Compound, Case, Method, Remark, Result
amorphous TiO2 with 4.1 OH per nm², "HfCl4 adsorbed on a full inhibitor layer of butanethiol (bound by BuSH + OH* → C4H9S* + H2O; 2.7 per nm²), less one molecule per cell,, 1.46 nm² cell", r²SCAN+rVV10, one patch of a glass that a learned potential made, shortest distance from the molecule's Hf to the surface's O 2.18 Å
wurtzite CoO(0001) with 5.7 bridging OH per nm² (a model of cobalt's native oxide), "(cyclopentadienyl)trimethoxohafnium adsorbed, 1.40 nm² cell", r²SCAN+rVV10, includes a rearrangement of the surface, shortest distance from the molecule's Hf to the surface's O 1.92 Å; shortest distance from the molecule's O to the surface's Co 2.01 Å; elongation of the molecule's most stretched Hf-O bond on adsorption 17 %; net Bader charge of the adsorbed molecule -0.11 e
"methylated a-SiO2 representing SiOCH, with surface densities of 2.8 nm⁻² for Si-CH3 and 1.4 nm⁻² for OH", "trichloro(cyclopentadienyl)hafnium adsorbed, supercell area of 1.45 nm²", r²SCAN+rVV10, one patch of a glass that a learned potential made; the slab may have a lower form, shortest distance from the molecule's Hf to the surface's O 2.35 Å; shortest distance from the molecule's Cl to the surface's H 2.12 Å; elongation of the molecule's most stretched Hf-Cl bond on adsorption 5 %; net Bader charge of the adsorbed molecule 0.00 e